Simulation summary

An O atom (bonded to 1 In, 1 Ga and 1 Zn; 2.85 Å from the defect) at interstitial H (charge -1; as H on metal; nearest metals Zn at 1.6 Å, Zn at 2.0 Å, In at 2.7 Å, Ga at 2.8 Å and Zn at 3.1 Å) in amorphous InGaZnO4 (cooled at 270 K/ps) was studied in r2SCAN (remark: not checked against measurements; a learned potential made the glass; usually not the lowest form at this charge; includes a lasting rearrangement of the glass; without the cell's charged background, about 0.2 eV higher per unit of positive charge; with the core hole its sign may differ), where its initial-state contribution to the O 1s binding energy shift from the average over O atoms in the defect-free film equals -0.38 eV and its initial-state ΔBE(O 1s) vs. the same atom without the defect equals -0.07 eV.